Computed values

## Si–O bond cleavage in Si(OH)3-OAs(OH)2 (a cluster model of As-doped oxide) by HF2⁻ in aqueous solution, 3 further explicit waters, etchant at 1 mol/L, associative path
ωB97M-V/SMD//B3LYP-D4 results
remark: this method missed its lab check
Gibbs energy barrier at 25 °C (largest rise from the reactants or any minimum reached first): 52.2 kJ/mol
log10 of the Eyring rate per bond in s⁻¹ (25 °C, 1 mol/L of etchant): 3.6
log10 of the second-order Eyring rate constant per bond in L mol⁻¹ s⁻¹ (25 °C, dilute limit): 3.6